Computed values

trigonal Rb3SmV2O8 in P-3m1 by r²SCAN (remark: 4f levels left out) => energy above hull 0.0 meV/atom, density 4.21 g/cm³
monoclinic Ti3Sn5S12 in Pm by r2SCAN+rVV10 => calculated least direct gap with spin-orbit coupling 0.49 eV
tetragonal YZn2Sn in P4/mmm by r²SCAN => interband ε2 (0.5 eV) 20, interband ε2 (0.75 eV) 20, interband ε2 (1 eV) 26, interband ε2 (1.25 eV) 37, interband ε2 (1.5 eV) 38, interband ε2 (2 eV) 31
TaNi2Sb2 in Pnma by r2SCAN+rVV10 => electrons per atom (filled shells, Ta 5d) 4.0, band centre from the Fermi level (filled shells, Ta 5d) -3.08 eV, electrons per atom (filled shells, Ni 3d) 8.8, band centre from the Fermi level (filled shells, Ni 3d) -2.55 eV, electrons per atom (filled shells, Sb 5s) 1.8, band centre from the Fermi level (filled shells, Sb 5s) -8.92 eV
Sr2Ir2InSn3 in Cm by r²SCAN => electrons per atom (filled shells, Sn 5s) 1.5, band centre from the Fermi level (filled shells, Sn 5s) -7.57 eV, electrons per atom (filled shells, Sn 5p) 2.9, band centre from the Fermi level (filled shells, Sn 5p) -3.01 eV
RbRe2O2F9 in P2/c by r2SCAN+rVV10 shifted to the HSE06 gap => refractive index at long wavelengths 1.68, electronic permittivity 2.81, refractive index at 589 nm 1.70, birefringence at long wavelengths 0.122, birefringence at 589 nm 0.130, Abbe number 40
Ta2TeSe2 in P21/m by r²SCAN => states at the Fermi level 0.39 per eV per atom
tetragonal Pd2Pt5Zn in I4/mmm by r²SCAN => states at Fermi level with spin-orbit coupling 0.90 per eV per atom